DFT results

compound & symmetry & system & method & result \\
\hline
hexagonal GaLu$_2$P$_3$ & P$\bar{6}$m2, no. 187 & - & PET-OMat-S (machine-learned potential) & min. optical phonon freq. at Γ (imag. as negative) 15.14 cm^-1 \\
trigonal PtCoFe & P3m1, no. 156 & - & PET-OMat-S (machine-learned potential) & min. optical phonon freq. at Γ (imag. as negative) 67.48 cm^-1 \\
Al4P2AsSb & Pmm2 & +2% uniaxial strain along [010] & SevenNet-l3i5 (machine-learned potential) & min. optical phonon freq. at Γ (imag. as negative) 77.45 cm^-1 \\
Ni3Sb & P63/mmc & +1.5% biaxial strain in the (0001) plane & LDA & min. optical phonon freq. at Γ (imag. as negative) 94.81 cm^-1 \\
LaYO3 & P3m1 & -1.2% biaxial strain in the (11-20) plane & PBE & min. optical phonon freq. at Γ (imag. as negative) 115.5 cm^-1; average high-frequency dielectric constant 4.628; polarization-averaged long-wavelength refractive index 2.151 \\
ReTe$_2$ & - & isolated sheet & PBEsol & min. optical phonon freq. at Γ (imag. as negative) 124.9 cm^-1 \\
WS2 & - & sheet, +1.5% uniaxial strain along a shortest lattice vector & GFN1-xTB (tight binding) & min. optical phonon freq. at Γ (imag. as negative) 303.9 cm^-1 \\
trigonal InAgAsCl & P3m1, no. 156 & ε$_{biax}$ = -2% in the (0001) plane & PBEsol & min. optical phonon freq. at Γ (imag. as negative) 23.42 cm^-1 \\